DFT results

At the MACE-MPA-0+D3(BJ) (machine-learned potential) level, ordered CdGe<sub>0.5</sub>Si<sub>0.5</sub>P<sub>2</sub> (I-4) shows a ΔE<sub>f</sub> of -0.13 eV per atom.
At the DFT-r2SCAN level, a neutral vacancy on the zinc sublattice (V<sub>Zn</sub>) (site 1 of 2) in PdZn<sub>3</sub> (I4/mmm) (36-atom simulation cell, Zn-rich chemical potentials) shows a formation energy of 0.98 eV.
According to DFT-r2SCAN, P substituting for Se in W2S3Se (P3m1) (1 in 4) (remark: doubtful: it includes the strain energy of another functional's geometry) has a substitution energy E<sub>sub</sub> of 1.34 eV.
At the BEEF-vdW level, neutral antisite vanadium on the silver sublattice in Ag<sub>2</sub>FeKO<sub>8</sub>V<sub>2</sub> (P-3) (42 atoms/cell) (remark: not the ground state) shows a total spin magnetic moment of the cell of 15 μ_B and a highest spin moment of any atom of 3.707 μ_B.
At the DD-RSH-CAM level, a substitutional iodine impurity at the tellurium site (I<sub>Te</sub>) in Cu<sub>3</sub>NbS<sub>2</sub>Te<sub>2</sub> (Cmm2) (1 in every 8 substituted) shows a calculated E<sub>LUMO</sub> − E<sub>HOMO</sub> of 1.002 eV, a total spin magnetic moment of the cell of 1 μ_B and a highest spin moment of any atom of 0.517 μ_B.
According to DFT-r2SCAN, the Pd<sub>8</sub>Rh(110) surface (I4/mmm) (17.4 Å thick film) has a mean nearest-neighbour (NN) spacing of 2.727 Å, a vertical distance between the film's topmost and bottommost nuclei of 15.48 Å and a minimum distance between any two atoms of 2.704 Å.
At the MEAM (force field) level, the Pd<sub>2</sub>Y<sub>3</sub>(100) surface (P4/mbm) (15.4 Å thick film) shows a surface energy of 2.49 J/m^2.
According to N12, a substitutional silicon impurity at the gallium site (Si<sub>Ga</sub>) in CaGaGeRh<sub>2</sub> (I4mm) (1 in every 5 substituted) has a substitution energy E<sub>sub</sub> of -0.84 eV.
According to DFT-PBEsol, the Au<sub>3</sub>V(0001) surface (P6<sub>3</sub>/mmc) (9.2 Å thick film) (remark: not the ground state) has a vacuum work function of 4.85 eV.
According to DFT-HSE06, the (100) surface of WRu4Al3 (I4/mmm) (6.4 Å film) has a calculated electronic band gap of 0.00 eV.
According to DFT-PBEsol, a substitutional cobalt impurity at the manganese site (Co<sub>Mn</sub>) in AlMn<sub>2</sub> (I4/mmm) (1 in every 18 substituted) has a mean density of states in a window of roughly ±0.4 eV centred on E<sub>F</sub> of 0.841 states/eV per atom.
At the DFT-HSE06 level, ordered Ga<sub>0.75</sub>Al<sub>0.25</sub>As<sub>0.875</sub>Sb<sub>0.125</sub> (Pmm2) shows a calculated maximum bandgap in the neighbourhood of the Fermi energy of 1.355 eV and a calculated E<sub>LUMO</sub> − E<sub>HOMO</sub> of 1.355 eV.